monoclinic HfO2 (P21/c), Mo on Hf's site, charge +1, spin 1/2, about C1 symmetry, nucleus: Hf with 7 O at 2.04 to 2.28 Å, 3.4 Å from the atom with the most spin
functional: DD-PBE0 on HSE06 geometries
remark: hardly checked against measurements for such a metal; the isotropic part lacks core polarization
isotropic ¹⁷⁷Hf hyperfine coupling a: 6.44 MHz
axial ¹⁷⁷Hf hyperfine coupling b (A∥ = a + 2b): 0.63 MHz